Compound; Symmetry; System; Theory; Remark; ΔE relative to the Cm ordered structure (42% unlike pairs) [meV per atom]
monoclinic Nb3AsP2; Cm, #8; ordered Cm structure with 25% unlike-atom pairs; PBE+D2; doubtful: it includes the strain energy of another functional's geometry; -3.511
monoclinic GaAl3As4; Pm, #6; -; PBEsol; -; -0.003
monoclinic SnSi3Ge4; Pm, #6; -; MACE-MPA-0 (machine-learned potential); -; -5.251
monoclinic In3GaN4; Cc, #9; -; GFN1-xTB (tight binding); -; -2.670
monoclinic AlGa3As4; Pm, #6; -; PET-OMAD-S (machine-learned potential); -; 0.024